{"compound": "gaseous ScCl2(OtBu)", "system": "name: (tert-butoxo)dichloroscandium", "method": "binary-encounter-Bethe (BEB) theory on G0W0 levels//ωB97X-D3(BJ)", "remark": "not checked against measurements", "total electron-impact ionization cross section at 12 eV [Å²]": 0.351, "total electron-impact ionization cross section at 15 eV [Å²]": 3.08, "total electron-impact ionization cross section at 20 eV [Å²]": 8.52, "total electron-impact ionization cross section at 30 eV [Å²]": 16.0, "total electron-impact ionization cross section at 50 eV [Å²]": 22.1, "total electron-impact ionization cross section at 70 eV [Å²]": 23.4}
{"compound": "gaseous ScCl3(PMe3)", "system": "name: trichloro(trimethylphosphine)scandium", "method": "binary-encounter-Bethe (BEB) theory on G0W0 levels//ωB97X-D3(BJ)", "remark": "not checked against measurements", "total electron-impact ionization cross section at 12 eV [Å²]": 0.677, "total electron-impact ionization cross section at 15 eV [Å²]": 4.25, "total electron-impact ionization cross section at 20 eV [Å²]": 10.7, "total electron-impact ionization cross section at 30 eV [Å²]": 19.5, "total electron-impact ionization cross section at 50 eV [Å²]": 26.0, "total electron-impact ionization cross section at 70 eV [Å²]": 27.0}
{"compound": "gaseous SiCl4(NHMe2)", "system": "name: tetrachloro(dimethylamine)silicon", "method": "binary-encounter-Bethe (BEB) theory on G0W0 levels//ωB97X-D3(BJ)", "remark": "not checked against measurements", "total electron-impact ionization cross section at 12 eV [Å²]": 0.531, "total electron-impact ionization cross section at 15 eV [Å²]": 3.38, "total electron-impact ionization cross section at 20 eV [Å²]": 9.31, "total electron-impact ionization cross section at 30 eV [Å²]": 17.6, "total electron-impact ionization cross section at 50 eV [Å²]": 24.1, "total electron-impact ionization cross section at 70 eV [Å²]": 25.2}
{"compound": "gaseous SnFI3", "system": "name: fluorotriiodotin", "method": "binary-encounter-Bethe (BEB) theory on G0W0 levels//ωB97X-D3(BJ)", "remark": "not checked against measurements", "total electron-impact ionization cross section at 12 eV [Å²]": 1.59, "total electron-impact ionization cross section at 15 eV [Å²]": 5.22, "total electron-impact ionization cross section at 20 eV [Å²]": 10.3, "total electron-impact ionization cross section at 30 eV [Å²]": 16.2, "total electron-impact ionization cross section at 50 eV [Å²]": 19.8, "total electron-impact ionization cross section at 70 eV [Å²]": 19.8}